DFT results

## LaLuO3 [P3m1, No. 156]
DFT (PBE) results
density ρ: 8.168 g/cm3
average nearest-neighbor distance ⟨d_NN⟩: 2.279 angstrom
a: 3.764 angstrom
cell parameter along the c axis: 5.996 angstrom
average distance from the Lu site to its 4 nearest neighbors: 2.186 angstrom

## CoIr [R-3m, No. 166]
DFT (PBEsol) results
remark: not the ground state
density ρ: 16.80 g/cm3
average nearest-neighbor distance ⟨d_NN⟩: 2.566 angstrom
a: 2.633 angstrom
average distance from the Ir site to its 12 nearest neighbors: 2.599 angstrom

## CoCuGe2 [Pnnm, No. 58]
DFT (PBEsol) results
density ρ: 7.930 g/cm3
average nearest-neighbor distance ⟨d_NN⟩: 2.405 angstrom
a: 4.872 angstrom
unit cell dimension b: 6.480 angstrom
cell parameter along the c axis: 3.551 angstrom
average distance from the Co site to its 8 nearest neighbors: 2.427 angstrom

## Cu [Fm-3m, No. 225]
DFT (PBEsol) results
density ρ: 9.308 g/cm3
average nearest-neighbor distance ⟨d_NN⟩: 2.522 angstrom
a: 3.566 angstrom
average distance from the Cu site to its 12 nearest neighbors: 2.522 angstrom
measured: density 8.9 g/cm³ (fcc), a = 3.61 Å (cubic)

## Y2O3 [Pbcn, No. 60]
DFT (PBE) results
density ρ: 5.245 g/cm3
average nearest-neighbor distance ⟨d_NN⟩: 2.242 angstrom
a: 8.371 angstrom
unit cell dimension b: 5.787 angstrom
cell parameter along the c axis: 5.903 angstrom
average distance from the Y site to its 6 nearest neighbors: 2.307 angstrom
measured: Y2O3 (cubic, Ia-3): density 5.03 g/cm³ (X-ray density)

## rocksalt PbSe [Fm-3m, No. 225]
DFT (PBEsol) results
density ρ: 8.400 g/cm3
average nearest-neighbor distance ⟨d_NN⟩: 3.047 angstrom
a: 6.094 angstrom
average distance from the Pb site to its 6 nearest neighbors: 3.047 angstrom
measured: density 8.3 g/cm³, a = 6.124 Å (halite, 298 K)

## ZnS [P63/mmc, No. 194]
DFT (PBEsol) results
density ρ: 3.556 g/cm3
average nearest-neighbor distance ⟨d_NN⟩: 2.237 angstrom
a: 3.849 angstrom
cell parameter along the c axis: 21.28 angstrom
mean distance between the Zn site and its first-shell neighbors: 2.358 angstrom
measured: ZnS (wurtzite, P63mc): density 4.088 g/cm³

## CdHgS2 [P3m1, No. 156]
DFT (PBEsol) results
density ρ: 6.220 g/cm3
average nearest-neighbor distance ⟨d_NN⟩: 2.535 angstrom
a: 4.149 angstrom
cell parameter along the c axis: 13.51 angstrom
average distance from the Hg site to its 4 nearest neighbors: 2.545 angstrom